We ran HSEsol+SOC on Mo₂ZnC (No. 166) and found that its density of electronic states g(E) within roughly 0.2 eV on either side of the Fermi level is 0.503 states/eV per atom and its Fermi velocity averaged over the Fermi surface is 5.167 10⁵ m/s.